Compound & Symmetry & Case & Method & Remark & Result \\
\hline
Ir & Fm-3m, No. 225 & random distribution of Nb on the Ir sublattice, N_defects/N_sites = 12.0/100 & PBEsol & - & RMS atomic displacement from lattice sites 0.05 Å; largest principal strain against the perfect crystal at equal volume, in any cell, uncertain by up to 2 points 0.1 % \\
V_O defect in the interface region of HfO2 on Ge(001) & - & 2.4 Å into the amorphous HfO2 from interface 1, the upper (001) face of Ge against HfO2, total charge +1, reaction: H in the O vacancy → the vacancy + H on a nearby anion & HISS + transition-state theory with a kT/h prefactor & one path at one site in one model; more than one step, with one saddle converged; a lower spin state wasn't relaxed; not checked against measurements & common logarithm of the forward rate coefficient in s⁻¹, with zero-point correction, at 125 °C -20.0; common logarithm of the forward rate coefficient in s⁻¹, with zero-point correction, at 400 °C -6.3 \\
AlP (F-43m) with Sn replacing 3.12% of the Al atoms (7.6×10²⁰ cm⁻³) & - & periodically doped with neutral impurities, r2SCAN cell parameters from before doping, excluding SOC & r²SCAN & not checked against measurements & Fermi level position above the CBM (pristine host, same electron density, compensating jellium) 0.353 eV \\
hydroxylated α-Al2O3(0001) slab bearing 15.3 bridging OH per square nanometer of surface & - & loss peak (mostly the O-H stretch of hydrogen-bonded OH bonded to two Al) in the infrared difference spectrum (after less before, reacting groups only, field normal to the surface, 20 cm-1 line width) of the step O-H* + (O)2MoF4* → (O)3MoF3* + HF (earlier: MoF6 binds at O-H and loses F as HF, then the grafted group loses F as HF to another O-H), cell area 1.4 nm² & r²SCAN+rVV10 & not checked against measurements; the product may have lower forms & IR intensity loss per cell (equivalent single line of the same peak height) 49 km/mol \\
bare Si(100) in the p(2×2) buckled-dimer reconstruction & - & C atom (bonded to 3 H and Pt; C-Pt 2.12 Å; one of 2 alike) of intact adsorbed Pt(MeCp)Me3, surface coverage 0.85 nm⁻² & r²SCAN ΔSCF on r²SCAN+rVV10 geometries & its lab check passed, but had no case like this; partly dissociated, with a bond stretched by over 18%; at best metastable, as a reacted form is lower & binding energy Eb of the carbon 1s level with respect to the vacuum level of the surface without adsorbates (calibrated to one measured line) 288.06 eV \\
bare (110)-oriented W & - & band of the bend of CH bonded to two C and Ru (mixed with the C-C stretch of CH bonded to two C and Ru; the 4th highest in wavenumber of 6 such; 2 modes per cell) at the reacting site after the step RuCp2 → Ru(C5H5)* + C5H5*, cell area 1.1 nm² & rev-vdW-DF2 & not checked against measurements; the product may have lower forms & absolute IR intensity A per cell (E-field perpendicular to the surface) 0.1 km/mol \\
reaction Ru(dmpd)2* → Ru(dmpd)* + dmpd* on Ru(10-15) precovered with 5.9 O per nm² & - & 1.69 nm² cell, dmpd: 2,4-dimethylpentadienyl & harmonic transition-state theory on RPBE//rev-vdW-DF2 & the layer rearranges into a higher form than its reference, and a lower one may exist; the search may have missed a lower arrangement of the layer; only an estimate, as no saddle converged; may be too fast, as any rise to the separated fragments isn't counted; DFT didn't follow the whole path; the reactant is unbound in this method, so this means little & log10 of the forward rate constant in s⁻¹ at 200 °C 13.0; log10 of the forward rate constant in s⁻¹ at 300 °C 13.1; log10 of the forward rate constant in s⁻¹ at 400 °C 13.1 \\
amorphous SiO2 with 1.4 free OH per nm² & - & one impact of a neutral 25 eV H atom, incident along the normal, on a line that passes 0.34 Å from O 0.6 Å below the top and 1.46 Å from Si 1.2 Å below the top, slab at 0 K & r²SCAN molecular dynamics & not checked against measurements; the slab is thin for this impact; one trajectory, not a mean; a learned potential made the glass & number of ruptured substrate bonds in the final configuration 0.00 \\
beta-Ga2O3 & - & Zn incorporated on the Ga sublattice complexed with In incorporated on the Ga sublattice, charge 0, spin 1/2, on the Ga site with 4 O at a mean 1.84 Å and the Ga site with 6 O at a mean 2.00 Å, about Cs symmetry, nucleus: O with 2 Ga at 1.80 to 1.88 Å and 1 Zn at 1.88 Å, 2.98 Å from the atom with the most spin, mean of 2 alike & HSE06 & - & isotropic ¹⁷O hyperfine constant A_iso -2.59 MHz; ¹⁷O dipolar hyperfine coupling T (A∥ = a_iso + 2T) -3.68 MHz; quadrupolar coupling constant χ of oxygen-17 6.22 MHz; ηQ 0.42; integrated spin magnetization in the atom's Voronoi volume 0.019 electrons; net p-electron spin within the atom's projector augmented-wave sphere 0.017 electrons \\
amorphous GaZnO_x (Ga/Zn = 1/5) & - & Zn atom (neighbours O at 1.94, 2.03, 2.05 and 2.18 Å; nearest metal Zn at 2.94 Å; 5.17 Å from the defect) at an O vacancy holding one H (charge 0; as H on metal; the missing O was bonded to 2 Ga and 1 Zn; nearest metals Ga at 1.8 Å, Ga at 1.8 Å, Zn at 1.9 Å, Zn at 3.3 Å and Zn at 3.4 Å) & LAK on r²SCAN geometries & a learned potential made the glass; it may ionize in a larger cell; this form is never the stable one in HSE06 & Ns↑ − Ns↓ in the atom's PAW sphere 0.002 electrons; α minus β p-electron population in the atom's PAW sphere 0.002 electrons; d contribution to the atomic spin moment inside the PAW sphere 0.002 electrons \\
SiHCl2 on Si-terminated tetragonal WSi2(112) with 14.5 preadsorbed F atoms per nm² & - & surface cell area 1.24 nm² & RPBE//rev-vdW-DF2 & the same calculation in rev-vdW-DF2 missed its lab check on clean surfaces; the surface itself rearranges; the layer rearranges into a higher form than its reference, and a lower one may exist; the layer has a lower arrangement that the search missed; may include a further rebuilding of the surface & ΔEf (vs. HCl(g), SiH4(g), H2(g)) -0.39 eV \\
surface obtained by adding 6.1 F atoms per nm² to bare Cu(111) & - & recoil ejection of Cu from the surface, θ = 0° kick along the outward normal to Cu, anchored by 9 Cu-Cu and 1 Cu-F bonds, 1.44 Å below the highest atom, 0.66 nm² cell, 0 K & RPBE on r²SCAN geometries & the same calculation in r2SCAN missed its lab check on differences between elements' cohesive energies & unrelaxed removal energy of neutral Cu (all atoms fixed) 3.20 eV \\
amorphous In-Ga-Zn oxide (In:Ga:Zn = 5:1:6) & - & Zn atom (with a share of the trapped electrons; neighbours O at 1.93, 2.08 and 2.13 Å; nearest metal Zn at 2.46 Å; 1.64 Å from the defect) at an O vacancy with one H 2.7 Å away (charge -1; as H on metal; the missing O was bonded to 1 In and 3 Zn; the metals nearest to the vacant site are Zn at 1.6 Å, Zn at 1.8 Å, In at 2.0 Å, Zn at 2.2 Å and Zn at 3.1 Å) & HSE06 on r²SCAN geometries & such values missed their lab check; a learned potential made the glass; it may ionize in a larger cell; metals trap two of the electrons, and in HSE06 such forms are almost never as stable as charge +1 & ⁶⁷Zn quadrupole coupling constant (C_Q) -18.0 MHz; asymmetry parameter η of the electric field gradient tensor 0.81 \\
gaseous Sn(iPr)(NMe2)2 & - & name: bis(dimethylamido)(isopropyl)tin & G0W0@ωB97X-D3(BJ)//ωB97X-D3(BJ) & not checked against measurements & binding energy of occupied level 25 counted down from the HOMO, degenerate levels counted once 20.0 eV; binding energy of occupied level 26 counted down from the HOMO, degenerate levels counted once 22.3 eV; binding energy of occupied level 27 counted down from the HOMO, degenerate levels counted once 22.7 eV; binding energy of occupied level 28 counted down from the HOMO, degenerate levels counted once 24.5 eV; binding energy of occupied level 29 counted down from the HOMO, degenerate levels counted once 27.0 eV \\
a shorted capacitor of tetragonal (P4mm) KNbO3 (001) between TiN(001) electrodes & - & 17 cation planes thick, ending in KO, rock-salt TiN strained to fit the film, started as one domain, polarity named as it started & r²SCAN+rVV10 & not checked against measurements; the electrode is strained by up to 6.0%; the film split into two opposed domains, so its polarization and field are only means & out-of-plane strain at the film center relative to bulk with the same in-plane lattice parameters -0.9 % \\
zb-AlN:Sb with Sb on 8.33% of cation sites & - & fully relaxed, single Al44Sb4N48 SQS & LDA & not checked against measurements & lattice constant a 4.402 Å \\
ferroelectric orthorhombic ZrO2 & - & Zn incorporated on the Zr sublattice & r²SCAN & - & dNN(Zn–O) at q = +2 1.95 Å; off-centre displacement of the Zn atom at charge +2 0.40 Å \\
gas-phase abstraction Mo((CH3)3CN)2Cl2 + H → Mo((CH3)3CN)2Cl + HCl & - & - & r²SCAN-D4//ωB97X-D3(BJ) & the same calculation in ωB97M-V missed its lab check on transition metals' reaction enthalpies & enthalpy of reaction at 298 K -4.0 kJ/mol \\
polar orthorhombic (Pca21) ZrO2 with La on 6.25% of the cation sites and Ta on 6.25% of the cation sites & - & biaxially strained (+2%) (001) film, single Zr28La2Ta2O64 SQS, coherent polarization reversal by exchange of the polar and nonpolar spacer layers & PBEsol & not checked against measurements & total energy change on polarization reversal with the dopant configuration frozen -3.9 meV per formula unit; Ps along c (ΔP/2) 43.6 μC/cm2 \\
reaction in which HF, acting with H3PO4, splits the Si–O bond of Si(CH3)2(OH)–OSi(OH)3 (a cluster model of a low-dielectric-constant organosilicate) in water & - & 3 more waters included explicitly, 1 mol dm⁻³ etchant with its components already associated, proceeds associatively & LC-ωPBE-D3(BJ)/SMD//B3LYP-D4 & this method missed its lab check & ΔG‡(25 °C, largest rise from reactants or any earlier minimum) 81.0 kJ/mol; log₁₀(k_TST/s⁻¹) per bond (25 °C, [preassociated etchant] = 1 M) -1.4 \\
θ-TaN & - & diffusion of the Au_Ta-V_Ta complex, path: the lowest for long-range travel within one plane & r²SCAN & not checked against measurements & migration energy 3.07 eV \\
interstitial hydrogen near the Al2O3/Ge(001) heterointerface & - & 1.8 Å into the amorphous Al2O3 from interface 1, the upper (001) face of Ge against Al2O3, bonded to 1 O at charge +1, bonded to 1 O at charge -1 & HSE06 & one site in one model & net spin moment of the cell at charge +1 0.00 μ_B; shortest interatomic distance from the H atom to a bonded neighbour, O, charge state +1 0.983 Å; IAO atomic charge of H for the defect in charge state +1 0.38 e \\
HfAu3 & Pmmn, No. 59 & a < b setting & r²SCAN & not checked against measurements & a-axis ρ₀λ figure of merit in the constant-mean-free-path approximation 16.2 ×10⁻¹⁶ Ω m²; ρ₀λ product along b (constant mean free path approximation) 9.44 ×10⁻¹⁶ Ω m²; resistivity–mean free path product for transport along c, constant-λ approximation 22.2 ×10⁻¹⁶ Ω m²; directionally averaged resistivity–mean free path product, constant-λ approximation 14.1 ×10⁻¹⁶ Ω m² \\
interstitial C atom close to the interface between SiO2 and 4H-SiC(1-100) & - & 1.0 Å into the amorphous SiO2 from interface 2, bonded to 1 C + 1 O at charge +2, bonded to 1 C + 1 O + 1 Si at charge -2 & r²SCAN & one site in one model; a metastable level in HSE06; the same calculation in HSE06 missed its lab check & +2/+1 trap level above the valence band edge of 4H-SiC 0.01 eV \\